First-principles data

| formula | symmetry | system | method | computed band gap [eV] |
|---|---|---|---|---|
| CuGeAsS | R3m | - | r2SCAN meta-GGA | 0.00 |
| BaSrF2(11-20) | R-3m | 11.0 Å film | r2SCAN+SOC | 0.00 |
| CsHgTlCl6 | P312 | (11-20) surface, 13.7 Å film | DFT (PBEsol) | 2.40 |
| MoRu3Si2 | - | film with its surfaces parallel to the (110) planes, about 8 Å thick (on the ordered crystal's own axes), with Co for the outermost Ru | DFT (PBEsol) | 0.00 |
| MgBeZn2Te4(11-20) | P3m1 | 8.5 Å film | HISS | 3.50 |
| SrCa5Zn4 | P4/mmm | - | HSE06 hybrid DFT | 0.00 |
| Ta4WRu | - | film with its surfaces parallel to the (110) planes, about 9 Å thick | HSE06 hybrid DFT | 0.00 |
| Fe4Ir4Mn4Al3Ga | P-43m | - | DFT (PBEsol) | 0.00 |
| Cu2ZnSiS3Te(0 1 0) | Cm | 3.8 Å film | r2SCAN meta-GGA | 1.99 |
| TaFeGe | P-62m | - | PBEsol+DMFT | 0.00 |
| Sc5GeS5 | C2/m | - | HISS | 0.00 |
| CoSn | - | film with its surfaces parallel to the (10-10) planes, about 10 Å thick | HSE06 hybrid DFT | 0.00 |
| BiSb2GaTe6 | Cm | two-dimensional (2D) nanosheet, 2 layers | HSE03 | 0.70 |
| AlSiCN(11-20) | P3m1 | 7.7 Å film | HSE06 hybrid DFT | 2.90 |
| Pd4AuSn(1 0 0) | C2/m | 8.4 Å film | rev-vdW-DF2 | 0.00 |
| YSn2 | Fddd | - | HSE06 hybrid DFT | 0.00 |
| CaMgSi2P4(1 0 0) | I-4 | 15.8 Å film | HSE06 hybrid DFT | 1.38 |
| HfTaSe2Te2 | P2/m | two-dimensional (2D) nanosheet, 1 layer | HSEsol | 0.00 |
| Ca2Pd6As3 | P-62m | (10-10) surface, 18.9 Å film | HSE06 hybrid DFT | 0.00 |
| Rb2NaMnO4 | P21/m | - | HSEsol | 3.58 |
| Cs2Te3 | Cmc21 | - | HSE06@PBE | 1.09 |
| NbPdGe | Pnma | - | MS1 | 0.00 |
| TiNbZn6 | P4/mmm | - | HSE06 hybrid DFT | 0.00 |
| MoPd2(1 0 0) | Cmcm | 4.1 Å film | DFT (PBEsol) | 0.00 |